Simulation summary

W5Mo7 [P2/m], +2% biaxial strain in the (001) plane by EAM (force field) → total energy per atom referenced to zero strain 19.10 meV atom⁻¹, average in-plane stress (tensile positive) 9.481 GPa